FeZnPb2O6 (R3), +3% uniaxial strain along [0001] / SOGGA / density of electronic states g(E) within roughly 0.2 eV on either side of the Fermi level: 0.244 states/eV per atom / degree of spin polarisation around E_F: -26.87 % / highest spin magnetic moment among all atomic sites: 1.931 μB
ordered CdSe0.5Te0.5 (P4/nmm) / r2SCAN / density of electronic states g(E) within roughly 0.2 eV on either side of the Fermi level: 0.212 states/eV per atom
Y2ZrP3 (P-3m1) / PBEsol / density of electronic states g(E) within roughly 0.2 eV on either side of the Fermi level: 0.281 states/eV per atom
ScPt5As (P4/mmm) / r2SCAN / density of electronic states g(E) within roughly 0.2 eV on either side of the Fermi level: 0.211 states/eV per atom / shear modulus (VRH average): 76.35 GPa / Hill Young's modulus E_H: 204.1 GPa / elastic stiffness coefficient c11: 296.9 GPa / elastic stiffness coefficient c12: 174.3 GPa / elastic stiffness coefficient c13: 160.6 GPa